Calculations on orthorhombic TiCaN2 (space group Pmmn) with r²SCAN yield a mean Bader atomic volume of calcium of 13.0 Å3, a mean Bader atomic volume of titanium of 7.8 Å3 and a mean Bader atomic volume of nitrogen of 16.3 Å3. With r²SCAN, we obtain for orthorhombic GaCu3La2 (space group Pmm2) a mean Bader atomic volume of lanthanum of 22.9 Å3, a mean Bader atomic volume of copper of 20.0 Å3 and a mean Bader atomic volume of gallium of 22.4 Å3. With r2SCAN+U, we obtain for triclinic Mo2La3O10 (space group P1) a mean Bader atomic volume of lanthanum of 18.3 Å3, a mean Bader atomic volume of molybdenum of 10.0 Å3 and a mean Bader atomic volume of oxygen of 14.1 Å3. Calculations on tetragonal IrFe4Zr5 (space group P4/mmm) with r²SCAN yield a mean Bader atomic volume of zirconium of 14.4 Å3, a mean Bader atomic volume of iridium of 23.2 Å3 and a mean Bader atomic volume of iron of 18.5 Å3. Calculations on hexagonal Al2Pd4LaCa (space group P-6m2) with r²SCAN yield a mean Bader atomic volume of calcium of 13.8 Å3, a mean Bader atomic volume of lanthanum of 22.3 Å3, a mean Bader atomic volume of palladium of 25.8 Å3 and a mean Bader atomic volume of aluminum of 11.1 Å3. Calculations on triclinic BiLa3N (space group P-1) with r2SCAN+rVV10 yield a mean Bader atomic volume of lanthanum of 26.5 Å3, a mean Bader atomic volume of bismuth of 42.7 Å3 and a mean Bader atomic volume of nitrogen of 14.5 Å3. Calculations on orthorhombic SrTlI3 (space group Cmcm) with r2SCAN+rVV10 yield a mean Bader atomic volume of thallium of 33.3 Å3, a mean Bader atomic volume of strontium of 20.3 Å3 and a mean Bader atomic volume of iodine of 52.3 Å3. Calculations on tetragonal SnRh2Sc3 (space group P4/mmm) with r²SCAN yield a mean Bader atomic volume of scandium of 11.1 Å3, a mean Bader atomic volume of rhodium of 24.1 Å3 and a mean Bader atomic volume of tin of 30.6 Å3. Calculations on triclinic C10H10FeN4O10 (space group P-1) with r2SCAN+rVV10 yield a mean Bader atomic volume of iron of 10.1 Å3, a mean Bader atomic volume of carbon of 7.0 Å3, a mean Bader atomic volume of oxygen of 16.7 Å3, a mean Bader atomic volume of nitrogen of 13.4 Å3 and a mean Bader atomic volume of hydrogen of 2.5 Å3. Calculations on La2MnVO6 (space group P21/c) with r2SCAN+U yield a mean Bader atomic volume of lanthanum of 17.6 Å3, a mean Bader atomic volume of manganese of 8.9 Å3, a mean Bader atomic volume of vanadium of 6.8 Å3 and a mean Bader atomic volume of oxygen of 12.3 Å3. With r2SCAN+U, we obtain for K2Li2PuO4 (space group C2/m) a mean Bader atomic volume of potassium of 19.2 Å3, a mean Bader atomic volume of lithium of 2.9 Å3, a mean Bader atomic volume of plutonium of 16.1 Å3 and a mean Bader atomic volume of oxygen of 16.9 Å3. With r2SCAN+rVV10, we obtain for monoclinic Ga2CdBr2Cl2 (space group C2/m) a mean Bader atomic volume of cadmium of 16.5 Å3, a mean Bader atomic volume of gallium of 22.9 Å3, a mean Bader atomic volume of bromine of 35.1 Å3 and a mean Bader atomic volume of chlorine of 28.8 Å3.